Relaxed structures from a DFT study of the reaction O-H* + O-SiH(NMe2)2* → (O)2SiH(NMe2)* + HNMe2 (later ligand exchange; following O-H* + SiH(NMe2)3 → O-SiH(NMe2)2* + HNMe2; the grafted Si is bonded to one O of the surface) on hydroxylated monoclinic HfO2(001), with 7.6 bridging OH per nm²

They can include metastable forms, forms that only their symmetry keeps from distorting, and reference structures, such as a clean host or a free molecule. Many lattices were held, and may come from another functional. Learned potentials proposed many of the starting structures, and made any amorphous part.

A slab (4 C, 28 H, 32 Hf, 2 N, 72 O and 1 Si atoms), relaxed in r2SCAN+rVV10 with the first 36 atoms held:
139
Lattice="10.179 0 0 0 10.3684 0 0 0 27.5" pbc="T T F"
H 3.292 1.962 6
H 8.381 1.962 6.001
H 3.289 7.146 6
H 8.379 7.145 6
O 3.831 1.323 6.473
O 8.92 1.324 6.473
O 3.829 6.508 6.472
O 8.919 6.507 6.472
H 0.565 0.193 6.641
H 5.654 0.192 6.641
H 0.564 5.377 6.64
H 5.653 5.374 6.643
O 4.339 3.886 6.775
O 9.429 3.885 6.775
O 4.34 9.07 6.774
O 9.429 9.07 6.774
O 1.188 0.791 7.1
O 6.277 0.791 7.099
O 1.187 5.975 7.099
O 6.276 5.973 7.1
Hf 2.993 4.966 7.691
Hf 8.083 4.966 7.691
Hf 2.994 10.15 7.691
Hf 8.083 10.15 7.691
Hf 5.069 2.406 7.925
Hf 10.158 2.406 7.924
Hf 5.069 7.59 7.924
Hf 10.158 7.59 7.924
O 1.733 3.438 8.218
O 6.823 3.437 8.218
O 1.733 8.621 8.218
O 6.823 8.621 8.218
O 3.591 1.225 9.029
O 8.681 1.225 9.029
O 3.592 6.409 9.028
O 8.681 6.409 9.028
O 4.037 3.886 9.302
O 9.12 3.885 9.307
O 4.039 9.071 9.304
O 9.119 9.075 9.31
O 5.908 1.634 9.825
O 0.8 1.662 9.846
O 0.806 6.843 9.841
O 5.907 6.823 9.817
Hf 2.467 2.77 10.191
Hf 7.551 2.77 10.198
Hf 2.467 7.959 10.198
Hf 7.549 7.958 10.195
Hf 4.697 5.404 10.644
Hf 9.788 5.396 10.647
Hf 4.7 0.214 10.656
Hf 9.783 0.219 10.657
O 1.309 4.272 10.918
O 6.38 4.25 10.944
O 1.315 9.48 10.905
O 6.378 9.43 10.969
O 3.128 1.324 11.598
O 8.209 1.332 11.614
O 3.132 6.507 11.589
O 8.217 6.513 11.588
O 3.622 3.833 11.857
O 8.704 3.837 11.867
O 3.632 9.02 11.861
O 8.7 9.027 11.868
O 5.461 0.921 12.523
O 0.336 6.039 12.531
O 5.474 6.115 12.492
O 0.328 0.865 12.562
Hf 2.054 4.947 12.791
Hf 7.146 4.957 12.805
Hf 2.047 10.116 12.799
Hf 7.153 10.145 12.829
Hf 9.363 7.572 13.244
Hf 4.253 2.386 13.26
Hf 9.366 2.404 13.281
Hf 4.316 7.584 13.272
O 0.914 8.585 13.493
O 0.866 3.483 13.583
O 5.913 3.533 13.636
O 5.949 8.749 13.682
O 2.731 6.455 14.141
O 2.675 1.273 14.156
O 7.777 1.279 14.226
O 7.796 6.459 14.156
O 3.156 3.941 14.415
O 8.24 3.949 14.422
O 3.172 9.118 14.408
O 8.32 9.11 14.45
O 4.963 1.744 15.243
O 5.042 6.881 15.205
O 10.082 6.956 15.232
O 10.029 1.853 15.284
Hf 1.645 2.794 15.529
Hf 6.715 2.786 15.484
Hf 1.691 7.905 15.452
Hf 6.762 8.034 15.587
Hf 3.682 0.208 15.771
Hf 8.895 0.2 15.799
Hf 3.756 5.392 15.758
Hf 8.819 5.436 15.755
O 0.565 9.645 15.961
O 0.495 4.469 16.274
O 5.553 4.393 16.36
O 5.297 9.38 16.363
H 1.095 10.223 16.551
O 2.357 1.313 16.708
H 1.122 5.101 16.693
H 6.195 5.072 16.67
O 2.417 6.476 16.689
O 7.484 6.514 16.717
O 7.27 1.283 16.776
O 8.023 3.809 16.879
O 2.911 3.852 16.975
O 2.745 9.04 16.995
O 7.769 9.285 16.987
H 5.563 9.583 17.325
H 3.443 3.179 17.41
H 3.329 8.381 17.383
H 7.816 3.749 17.817
H 9.513 2.475 18.14
Si 7.481 0.324 18.155
N 9.31 0.375 18.171
H 9.551 8.659 18.417
H 0.803 1.585 18.566
H 6.941 7.846 18.649
H 0.861 9.606 18.643
C 9.896 1.617 18.694
C 9.96 9.589 18.818
N 6.127 9.784 18.867
H 5.214 7.882 19.063
H 7.318 1.465 19.155
C 6.186 8.371 19.234
H 5.132 1.187 19.431
H 4.17 10.07 19.583
C 5.173 0.131 19.708
H 9.664 1.751 19.759
H 9.793 9.613 19.905
H 6.419 8.255 20.302
H 5.438 0.074 20.773

A slab (4 C, 28 H, 32 Hf, 2 N, 72 O and 1 Si atoms), relaxed in r2SCAN+rVV10 with the first 36 atoms held:
139
Lattice="10.179 0 0 0 10.3684 0 0 0 27.5" pbc="T T F"
H 3.292 1.962 6
H 8.381 1.962 6.001
H 3.289 7.146 6
H 8.379 7.145 6
O 3.831 1.323 6.473
O 8.92 1.324 6.473
O 3.829 6.508 6.472
O 8.919 6.507 6.472
H 0.565 0.193 6.641
H 5.654 0.192 6.641
H 0.564 5.377 6.64
H 5.653 5.374 6.643
O 4.339 3.886 6.775
O 9.429 3.885 6.775
O 4.34 9.07 6.774
O 9.429 9.07 6.774
O 1.188 0.791 7.1
O 6.277 0.791 7.099
O 1.187 5.975 7.099
O 6.276 5.973 7.1
Hf 2.993 4.966 7.691
Hf 8.083 4.966 7.691
Hf 2.994 10.15 7.691
Hf 8.083 10.15 7.691
Hf 5.069 2.406 7.925
Hf 10.158 2.406 7.924
Hf 5.069 7.59 7.924
Hf 10.158 7.59 7.924
O 1.733 3.438 8.218
O 6.823 3.437 8.218
O 1.733 8.621 8.218
O 6.823 8.621 8.218
O 3.591 1.225 9.029
O 8.681 1.225 9.029
O 3.592 6.409 9.028
O 8.681 6.409 9.028
O 4.037 3.884 9.299
O 9.12 3.887 9.307
O 4.042 9.073 9.298
O 9.119 9.076 9.314
O 5.905 1.643 9.83
O 0.803 6.849 9.844
O 5.904 6.83 9.823
O 0.794 1.668 9.852
Hf 2.468 2.769 10.191
Hf 7.553 2.77 10.199
Hf 2.469 7.961 10.193
Hf 7.547 7.963 10.198
Hf 4.7 5.396 10.64
Hf 9.786 5.4 10.647
Hf 4.704 0.212 10.653
Hf 9.78 0.22 10.663
O 6.385 4.247 10.941
O 1.314 4.281 10.908
O 1.317 9.49 10.892
O 6.399 9.459 10.953
O 3.135 1.324 11.59
O 8.203 1.339 11.635
O 3.133 6.506 11.586
O 8.216 6.52 11.586
O 3.634 9.016 11.838
O 3.625 3.831 11.854
O 8.708 3.839 11.869
O 8.704 9.035 11.884
O 5.456 0.904 12.544
O 0.326 6.03 12.54
O 5.464 6.079 12.49
O 0.321 0.856 12.571
Hf 2.048 4.94 12.786
Hf 7.152 4.952 12.809
Hf 2.051 10.118 12.786
Hf 7.154 10.142 12.843
Hf 4.31 7.567 13.241
Hf 9.361 7.577 13.248
Hf 4.269 2.396 13.259
Hf 9.361 2.408 13.285
O 0.921 8.571 13.467
O 0.879 3.455 13.558
O 5.996 8.664 13.584
O 5.935 3.53 13.655
O 2.703 1.271 14.136
O 2.721 6.444 14.134
O 7.808 6.443 14.148
O 7.766 1.276 14.286
O 3.16 3.935 14.408
O 8.255 3.94 14.443
O 3.179 9.105 14.363
O 8.307 9.115 14.499
O 5.036 6.863 15.177
O 10.082 6.987 15.243
O 4.975 1.788 15.267
O 10.038 1.853 15.271
Hf 1.708 7.906 15.43
Hf 1.67 2.773 15.516
Hf 6.729 2.794 15.52
Hf 6.706 8.062 15.575
Hf 3.743 0.178 15.723
Hf 8.947 0.221 15.811
Hf 3.752 5.385 15.75
Hf 8.808 5.474 15.752
O 0.616 9.672 15.901
O 0.498 4.467 16.22
O 5.366 9.432 16.16
O 5.553 4.412 16.38
H 1.164 10.293 16.444
H 6.187 5.125 16.634
O 2.371 1.282 16.681
H 1.114 5.091 16.662
O 2.425 6.478 16.684
O 7.452 6.54 16.714
O 8.016 3.878 16.909
O 7.311 1.36 16.955
O 2.907 3.838 16.973
O 2.818 9.026 16.964
O 7.83 9.269 17.128
H 3.392 8.33 17.303
H 3.449 3.152 17.373
H 5.484 9.786 17.612
H 7.705 3.982 17.812
H 9.48 2.628 17.904
N 9.467 0.521 18.015
Si 7.617 0.227 18.15
H 5.053 1.684 18.313
H 9.903 8.857 18.403
C 9.889 1.829 18.52
H 0.803 1.897 18.506
H 1.094 9.965 18.623
N 5.802 10.113 18.578
C 0.014 9.848 18.755
C 4.997 0.875 19.048
H 6.284 8.129 19.054
H 3.95 0.583 19.178
C 5.748 8.971 19.5
H 7.712 0.555 19.628
H 9.55 1.967 19.562
H 4.709 8.685 19.691
H 9.963 9.923 19.83
H 5.396 1.243 19.998
H 6.225 9.238 20.449

A slab (2 C, 21 H, 32 Hf, 1 N, 72 O and 1 Si atoms), relaxed in r2SCAN+rVV10 with the first 36 atoms held:
129
Lattice="10.179 0 0 0 10.3684 0 0 0 27.5" pbc="T T F"
H 3.292 1.962 6
H 8.381 1.962 6.001
H 3.289 7.146 6
H 8.379 7.145 6
O 3.831 1.323 6.473
O 8.92 1.323 6.473
O 3.829 6.508 6.472
O 8.919 6.507 6.472
H 0.565 0.193 6.641
H 5.654 0.192 6.641
H 0.564 5.377 6.64
H 5.653 5.374 6.643
O 4.339 3.886 6.775
O 9.429 3.885 6.775
O 4.34 9.069 6.774
O 9.429 9.069 6.774
O 1.188 0.791 7.1
O 6.277 0.791 7.099
O 1.187 5.975 7.099
O 6.276 5.973 7.1
Hf 2.993 4.966 7.691
Hf 8.083 4.966 7.691
Hf 2.994 10.15 7.691
Hf 8.083 10.15 7.691
Hf 5.069 2.405 7.925
Hf 10.159 2.406 7.924
Hf 5.069 7.59 7.924
Hf 10.158 7.59 7.924
O 1.733 3.438 8.218
O 6.823 3.437 8.218
O 1.733 8.621 8.218
O 6.823 8.621 8.218
O 3.591 1.225 9.029
O 8.681 1.225 9.029
O 3.591 6.409 9.028
O 8.681 6.409 9.028
O 4.033 3.887 9.303
O 9.123 3.885 9.303
O 4.031 9.071 9.31
O 9.126 9.075 9.307
O 0.81 1.647 9.838
O 5.901 1.645 9.828
O 0.812 6.832 9.83
O 5.903 6.831 9.824
Hf 2.465 2.773 10.195
Hf 7.553 2.769 10.194
Hf 2.46 7.961 10.202
Hf 7.554 7.956 10.191
Hf 4.693 5.405 10.647
Hf 9.789 5.396 10.643
Hf 4.694 0.217 10.652
Hf 9.792 0.215 10.662
O 1.297 4.257 10.935
O 6.383 4.259 10.931
O 1.303 9.453 10.948
O 6.389 9.452 10.93
O 3.122 1.328 11.604
O 8.215 1.328 11.608
O 3.124 6.515 11.596
O 8.222 6.507 11.583
O 3.615 3.84 11.857
O 8.705 3.834 11.859
O 3.625 9.031 11.878
O 8.708 9.018 11.859
O 5.454 0.908 12.515
O 0.362 6.072 12.513
O 5.45 6.098 12.504
O 0.343 0.887 12.56
Hf 2.054 4.945 12.806
Hf 7.141 4.962 12.788
Hf 2.065 10.134 12.839
Hf 7.14 10.129 12.797
Hf 9.393 7.572 13.247
Hf 4.253 2.383 13.259
Hf 9.355 2.4 13.276
Hf 4.285 7.586 13.274
O 0.833 3.506 13.616
O 5.918 3.53 13.614
O 0.886 8.667 13.6
O 5.983 8.67 13.591
O 7.821 6.46 14.142
O 2.685 1.289 14.188
O 7.764 1.265 14.204
O 2.703 6.466 14.16
O 3.147 3.944 14.413
O 8.226 3.956 14.402
O 8.319 9.107 14.417
O 3.185 9.143 14.464
O 4.981 1.761 15.194
O 5.023 6.879 15.203
O 10.1 6.93 15.236
O 10 1.806 15.302
Hf 1.637 2.763 15.538
Hf 6.706 2.807 15.472
Hf 1.687 7.948 15.527
Hf 6.776 7.925 15.505
Hf 8.824 0.161 15.753
Hf 3.738 5.39 15.764
Hf 8.843 5.401 15.766
Hf 3.74 0.247 15.883
O 5.471 9.426 16.232
O 0.478 4.419 16.346
O 5.568 4.401 16.326
O 0.441 9.6 16.255
O 2.264 1.277 16.716
H 6.199 5.03 16.743
O 2.407 6.475 16.705
O 7.489 6.465 16.694
H 1.059 10.242 16.686
O 7.271 1.23 16.769
H 1.11 5.041 16.768
O 8.015 3.772 16.901
O 7.718 9.255 16.936
O 2.928 3.819 16.954
O 2.83 9.043 17.026
Si 6.359 10.277 17.405
H 5.034 0.84 17.544
H 3.434 3.183 17.469
H 8.489 3.216 17.522
H 3.359 8.4 17.506
H 7.83 8.432 19.006
N 6.322 9.903 19.073
H 4.772 0.879 19.554
C 7.203 8.946 19.73
C 5.432 0.158 20.037
H 6.609 8.196 20.271
H 7.847 9.445 20.469
H 4.805 9.774 20.537
H 6.003 0.681 20.818

A slab (2 C, 21 H, 32 Hf, 1 N, 72 O and 1 Si atoms), relaxed in r2SCAN+rVV10 with the first 36 atoms held:
129
Lattice="10.179 0 0 0 10.3684 0 0 0 27.5" pbc="T T F"
H 3.292 1.962 6
H 8.381 1.962 6.001
H 3.289 7.146 6
H 8.379 7.145 6
O 3.831 1.323 6.473
O 8.92 1.324 6.473
O 3.829 6.508 6.472
O 8.919 6.507 6.472
H 0.565 0.193 6.641
H 5.654 0.192 6.641
H 0.564 5.377 6.64
H 5.653 5.374 6.643
O 4.339 3.886 6.775
O 9.429 3.885 6.775
O 4.34 9.07 6.774
O 9.429 9.07 6.774
O 1.188 0.791 7.1
O 6.277 0.791 7.099
O 1.187 5.975 7.099
O 6.276 5.973 7.1
Hf 2.993 4.966 7.691
Hf 8.083 4.966 7.691
Hf 2.994 10.15 7.691
Hf 8.083 10.15 7.691
Hf 5.069 2.406 7.925
Hf 10.158 2.406 7.924
Hf 5.069 7.59 7.924
Hf 10.158 7.59 7.924
O 1.733 3.438 8.218
O 6.823 3.437 8.218
O 1.733 8.621 8.218
O 6.823 8.621 8.218
O 3.591 1.225 9.029
O 8.681 1.225 9.029
O 3.592 6.409 9.028
O 8.681 6.409 9.028
O 4.034 3.886 9.303
O 9.123 3.885 9.303
O 4.032 9.071 9.31
O 9.125 9.074 9.308
O 0.81 1.647 9.837
O 5.902 1.644 9.828
O 0.811 6.833 9.83
O 5.904 6.83 9.823
Hf 2.464 2.774 10.194
Hf 7.553 2.769 10.195
Hf 2.461 7.96 10.202
Hf 7.553 7.956 10.192
Hf 4.693 5.406 10.647
Hf 9.788 5.396 10.644
Hf 4.695 0.217 10.652
Hf 9.793 0.215 10.661
O 1.298 4.26 10.933
O 6.384 4.26 10.93
O 1.305 9.453 10.947
O 6.389 9.451 10.933
O 3.124 1.329 11.603
O 8.214 1.327 11.609
O 3.125 6.515 11.597
O 8.221 6.509 11.583
O 3.615 3.841 11.857
O 8.704 3.834 11.858
O 3.627 9.03 11.88
O 8.707 9.02 11.862
O 5.454 0.908 12.517
O 0.359 6.073 12.516
O 5.452 6.098 12.503
O 0.347 0.887 12.551
Hf 2.054 4.946 12.806
Hf 7.143 4.962 12.787
Hf 2.067 10.134 12.838
Hf 7.138 10.129 12.801
Hf 9.394 7.578 13.248
Hf 4.25 2.383 13.258
Hf 9.359 2.395 13.274
Hf 4.286 7.584 13.277
O 0.835 3.503 13.606
O 5.919 3.53 13.611
O 0.887 8.671 13.601
O 5.986 8.665 13.597
O 7.823 6.461 14.143
O 2.684 1.288 14.185
O 7.76 1.268 14.208
O 2.703 6.466 14.162
O 3.146 3.944 14.412
O 8.233 3.952 14.403
O 8.318 9.114 14.427
O 3.185 9.14 14.466
O 4.972 1.765 15.194
O 5.03 6.867 15.205
O 10.094 6.945 15.236
O 10.009 1.792 15.281
Hf 1.633 2.764 15.535
Hf 6.702 2.803 15.463
Hf 6.779 7.92 15.51
Hf 1.684 7.955 15.529
Hf 8.814 0.172 15.765
Hf 3.734 5.387 15.767
Hf 8.854 5.4 15.753
Hf 3.735 0.249 15.883
O 5.461 9.411 16.232
O 0.505 4.448 16.31
O 5.563 4.4 16.34
O 0.429 9.6 16.264
O 2.26 1.278 16.715
H 1.134 5.078 16.728
H 6.207 5.068 16.674
O 7.494 6.447 16.698
O 2.405 6.48 16.707
H 1.049 10.244 16.689
O 7.235 1.222 16.768
O 8.064 3.725 16.839
O 7.708 9.251 16.948
O 2.93 3.816 16.956
O 2.821 9.048 17.031
Si 6.34 10.267 17.403
H 5.004 0.821 17.54
H 3.44 3.175 17.459
H 3.357 8.4 17.498
H 8.027 3.551 17.782
H 7.903 8.547 19.053
N 6.297 9.909 19.077
H 4.649 0.778 19.518
C 7.227 9.021 19.761
C 5.364 0.128 20.022
H 6.678 8.235 20.298
H 7.82 9.571 20.507
H 4.799 9.715 20.55
H 5.892 0.719 20.785

A slab (2 C, 21 H, 32 Hf, 1 N, 72 O and 1 Si atoms), relaxed in r2SCAN+rVV10 with the first 36 atoms held:
129
Lattice="10.179 0 0 0 10.3684 0 0 0 27.5" pbc="T T F"
H 3.292 1.962 6
H 8.381 1.962 6.001
H 3.289 7.146 6
H 8.379 7.145 6
O 3.831 1.323 6.473
O 8.92 1.324 6.473
O 3.829 6.508 6.472
O 8.919 6.507 6.472
H 0.565 0.193 6.641
H 5.654 0.192 6.641
H 0.564 5.377 6.64
H 5.653 5.374 6.643
O 4.339 3.886 6.775
O 9.429 3.885 6.775
O 4.34 9.07 6.774
O 9.429 9.07 6.774
O 1.188 0.791 7.1
O 6.277 0.791 7.099
O 1.187 5.975 7.099
O 6.276 5.973 7.1
Hf 2.993 4.966 7.691
Hf 8.083 4.966 7.691
Hf 2.994 10.15 7.691
Hf 8.083 10.15 7.691
Hf 5.069 2.406 7.925
Hf 10.158 2.406 7.924
Hf 5.069 7.59 7.924
Hf 10.158 7.59 7.924
O 1.733 3.438 8.218
O 6.823 3.437 8.218
O 1.733 8.621 8.218
O 6.823 8.621 8.218
O 3.591 1.225 9.029
O 8.681 1.225 9.029
O 3.592 6.409 9.028
O 8.681 6.409 9.028
O 4.037 3.885 9.301
O 9.121 3.887 9.305
O 4.039 9.073 9.304
O 9.12 9.075 9.313
O 5.905 1.639 9.828
O 0.8 1.661 9.849
O 0.807 6.845 9.839
O 5.903 6.829 9.822
Hf 2.467 2.771 10.193
Hf 7.552 2.77 10.195
Hf 2.466 7.962 10.198
Hf 7.548 7.96 10.197
Hf 4.698 5.399 10.644
Hf 9.788 5.402 10.644
Hf 4.7 0.214 10.656
Hf 9.786 0.216 10.663
O 1.31 4.277 10.914
O 6.384 4.252 10.936
O 1.312 9.473 10.917
O 6.387 9.444 10.96
O 3.131 1.324 11.595
O 8.209 1.335 11.62
O 3.13 6.508 11.591
O 8.217 6.515 11.58
O 3.622 3.832 11.857
O 8.71 3.84 11.861
O 3.628 9.02 11.859
O 8.701 9.028 11.878
O 5.458 0.91 12.533
O 0.336 6.048 12.534
O 5.463 6.092 12.498
O 0.326 0.86 12.568
Hf 2.046 4.938 12.793
Hf 7.153 4.96 12.798
Hf 2.057 10.123 12.813
Hf 7.149 10.139 12.832
Hf 4.256 2.384 13.262
Hf 9.365 2.412 13.267
Hf 4.293 7.568 13.256
Hf 9.365 7.577 13.257
O 0.902 8.615 13.532
O 0.879 3.457 13.566
O 5.932 3.528 13.635
O 5.962 8.698 13.628
O 2.703 6.449 14.143
O 7.815 6.441 14.132
O 2.705 1.268 14.156
O 7.786 1.281 14.242
O 3.159 3.934 14.41
O 8.257 3.938 14.427
O 3.186 9.11 14.411
O 8.299 9.125 14.468
O 4.993 6.881 15.198
O 4.977 1.778 15.253
O 10.05 1.825 15.272
O 10.069 6.988 15.26
Hf 1.687 2.747 15.524
Hf 6.711 2.807 15.477
Hf 1.7 7.911 15.478
Hf 6.65 8.069 15.596
Hf 8.801 5.463 15.745
Hf 3.796 0.14 15.803
Hf 8.959 0.203 15.751
Hf 3.728 5.38 15.76
O 0.588 9.659 16.052
O 0.484 4.434 16.226
O 5.552 4.426 16.339
O 5.406 9.455 16.333
H 1.186 10.308 16.516
H 6.182 5.16 16.569
O 2.363 1.253 16.699
H 1.097 5.065 16.665
O 2.384 6.447 16.695
O 7.408 6.494 16.685
O 7.301 1.28 16.825
O 7.992 3.845 16.907
O 2.916 3.815 16.973
O 2.814 8.997 16.996
O 7.864 9.173 17.032
H 3.455 3.146 17.406
H 3.42 8.362 17.39
H 7.582 4.074 17.747
Si 7.502 0.103 17.944
H 9.15 2.569 18.192
N 9.2 0.463 18.296
H 9.667 8.794 18.61
H 0.532 1.874 18.653
C 9.627 1.784 18.777
H 0.863 9.906 18.755
H 6.526 0.022 19.042
C 9.977 9.776 18.969
H 9.397 1.917 19.844
H 9.833 9.826 20.057
